Al<sub>2</sub>NiY (Cmcm), r²SCAN geometry, a < c < b setting
functional: DFT (PBEsol)
ballistic conductance per area (across the (111) plane): 0.488 ×10¹⁵ S/m²

CsCl-type BeNi
functional: DFT (r2SCAN)
remark: not checked against measurements; the lattice has imaginary phonons at 295 K in one or more functionals
ballistic conductance per area (across the (001) plane): 0.995 ×10¹⁵ S/m²
ballistic conductance per area (across the (110) plane): 0.962 ×10¹⁵ S/m²
ballistic conductance per area (across the (111) plane): 0.990 ×10¹⁵ S/m²
ballistic conductance per area (mean over all planes): 0.980 ×10¹⁵ S/m²

CaRh2P2 (I4/mmm), r2SCAN structure
functional: r2SCAN with spin–orbit coupling
ballistic conductance per area (across the (001) plane): 0.495 ×10¹⁵ S/m²
ballistic conductance per area (across the (100) plane): 0.286 ×10¹⁵ S/m²
ballistic conductance per area (across the (110) plane): 0.287 ×10¹⁵ S/m²
ballistic conductance per area (across the (101) plane): 0.319 ×10¹⁵ S/m²
ballistic conductance per area (across the (111) plane): 0.306 ×10¹⁵ S/m²

Cu<sub>4</sub>InMg (F-43m), r2SCAN-relaxed structure
functional: DFT (PBEsol)
ballistic conductance per area (across the (001) plane): 0.843 ×10¹⁵ S/m²
ballistic conductance per area (across the (110) plane): 0.888 ×10¹⁵ S/m²
ballistic conductance per area (across the (111) plane): 0.851 ×10¹⁵ S/m²

CaHgSn (P6<sub>3</sub>mc), r2SCAN-relaxed structure
functional: DFT (r2SCAN)
ballistic conductance per area (across the (0001) plane): 0.0510 ×10¹⁵ S/m²
ballistic conductance per area (across the (10-10) plane): 0.0843 ×10¹⁵ S/m²
ballistic conductance per area (across the (11-20) plane): 0.0851 ×10¹⁵ S/m²
ballistic conductance per area (across the (10-11) plane): 0.0789 ×10¹⁵ S/m²

Li<sub>5</sub>Sn<sub>2</sub> (R-3m), r2SCAN-relaxed structure
functional: hybrid DFT (HSE06)
ballistic conductance per area (across the (0001) plane): 0.282 ×10¹⁵ S/m²
ballistic conductance per area (across the (10-10) plane): 0.313 ×10¹⁵ S/m²
ballistic conductance per area (across the (11-20) plane): 0.306 ×10¹⁵ S/m²
ballistic conductance per area (across the (10-11) plane): 0.313 ×10¹⁵ S/m²

STl (R-3m), r2SCAN-relaxed structure
functional: DFT (r2SCAN)
remark: without dispersion, so weakly bound layers or chains may lie too far apart; its Fermi surface is small, so slight doping could change this greatly; it has a gap, or nearly one, in some functional, so may be no metal
ballistic conductance per area (across the (0001) plane): 0.0363 ×10¹⁵ S/m²
ballistic conductance per area (across the (10-10) plane): 0.0159 ×10¹⁵ S/m²
ballistic conductance per area (across the (11-20) plane): 0.0157 ×10¹⁵ S/m²
ballistic conductance per area (across the (10-11) plane): 0.0166 ×10¹⁵ S/m²

MoPRh (Pnma), geometry optimized at the r²SCAN level, axis convention b < a < c
functional: DFT (PBEsol)
ballistic conductance per area (across the (001) plane): 0.217 ×10¹⁵ S/m²
ballistic conductance per area (across the (100) plane): 0.240 ×10¹⁵ S/m²
ballistic conductance per area (across the (010) plane): 0.390 ×10¹⁵ S/m²
ballistic conductance per area (across the (110) plane): 0.348 ×10¹⁵ S/m²
ballistic conductance per area (across the (101) plane): 0.240 ×10¹⁵ S/m²
ballistic conductance per area (across the (011) plane): 0.358 ×10¹⁵ S/m²

ε-CoSi
functional: RPBE
remark: not checked against measurements
ballistic conductance per area (across the (001) plane): 0.0742 ×10¹⁵ S/m²
ballistic conductance per area (across the (110) plane): 0.0745 ×10¹⁵ S/m²
ballistic conductance per area (across the (111) plane): 0.0760 ×10¹⁵ S/m²
ballistic conductance per area (mean over all planes): 0.0747 ×10¹⁵ S/m²

CaIn<sub>2</sub>Pd (Cmcm), r²SCAN geometry, a < c < b setting
functional: DFT (r2SCAN)
ballistic conductance per area (across the (001) plane): 0.553 ×10¹⁵ S/m²
ballistic conductance per area (across the (100) plane): 0.474 ×10¹⁵ S/m²
ballistic conductance per area (across the (010) plane): 0.378 ×10¹⁵ S/m²
ballistic conductance per area (across the (110) plane): 0.466 ×10¹⁵ S/m²
ballistic conductance per area (across the (101) plane): 0.493 ×10¹⁵ S/m²
ballistic conductance per area (across the (011) plane): 0.512 ×10¹⁵ S/m²

blue gold (AuIn<sub>2</sub>)
functional: TASK
remark: not checked against measurements
ballistic conductance per area (across the (001) plane): 0.665 ×10¹⁵ S/m²
ballistic conductance per area (across the (110) plane): 0.666 ×10¹⁵ S/m²
ballistic conductance per area (across the (111) plane): 0.689 ×10¹⁵ S/m²
ballistic conductance per area (mean over all planes): 0.674 ×10¹⁵ S/m²

4H-Ag (P63/mmc)
functional: hybrid DFT (HSE06)
remark: not checked against measurements
ballistic conductance per area (across the (0001) plane): 0.849 ×10¹⁵ S/m²
ballistic conductance per area (across the (10-10) plane): 0.853 ×10¹⁵ S/m²
ballistic conductance per area (across the (11-20) plane): 0.909 ×10¹⁵ S/m²
ballistic conductance per area (across the (10-11) plane): 0.856 ×10¹⁵ S/m²
ballistic conductance per area (mean over all planes): 0.868 ×10¹⁵ S/m²

CuNi<sub>2</sub>Sn (Fm-3m), r2SCAN-relaxed structure
functional: DFT (r2SCAN)
remark: the lattice has imaginary phonons at 295 K in one or more functionals
ballistic conductance per area (across the (001) plane): 1.07 ×10¹⁵ S/m²
ballistic conductance per area (across the (110) plane): 1.04 ×10¹⁵ S/m²
ballistic conductance per area (across the (111) plane): 1.07 ×10¹⁵ S/m²

NiSb<sub>2</sub> (Pnnm), relaxed using the r2SCAN functional, c the shortest axis and b the longest
functional: DFT (r2SCAN)
ballistic conductance per area (across the (111) plane): 0.527 ×10¹⁵ S/m²

rhombohedral AgSbTe<sub>2</sub>, r2SCAN-relaxed structure
functional: DFT (r2SCAN)
remark: without dispersion, so weakly bound layers or chains may lie too far apart; the lattice has imaginary phonons at 295 K in one or more functionals
ballistic conductance per area (across the (0001) plane): 0.162 ×10¹⁵ S/m²
ballistic conductance per area (across the (10-10) plane): 0.162 ×10¹⁵ S/m²
ballistic conductance per area (across the (11-20) plane): 0.160 ×10¹⁵ S/m²
ballistic conductance per area (across the (10-11) plane): 0.159 ×10¹⁵ S/m²

hexagonal YPdAl (P-62m), r2SCAN structure
functional: r2SCAN with spin–orbit coupling
ballistic conductance per area (across the (0001) plane): 0.725 ×10¹⁵ S/m²
ballistic conductance per area (across the (10-10) plane): 0.403 ×10¹⁵ S/m²
ballistic conductance per area (across the (11-20) plane): 0.408 ×10¹⁵ S/m²
ballistic conductance per area (across the (10-11) plane): 0.690 ×10¹⁵ S/m²